Simulation summary

PBEsol gives O<sub>4</sub>SiTi(100) surface [#65] (9.4 Å thick film) a valence band maximum below the vacuum level of 7.52 eV.
BLYP gives L12 Ir<sub>3</sub>Zr(111) surface (11.5 Å thick film) (remark: doubtful: it includes the strain energy of another functional's geometry) a surface energy per unit area of 1.97 J m⁻².
PBEsol predicts that the (010) surface of CrTiZrN3 [Imm2] (8.8 Å film) has a magnetization M of 0.40 μB/atom.
PBEsol predicts that a sheet of MgCdI3Cl has an enthalpy of mixing from the two-dimensional end members MgCdCl<sub>4</sub> and MgCdI<sub>4</sub> of the same structure type of 6.984 meV atom⁻¹.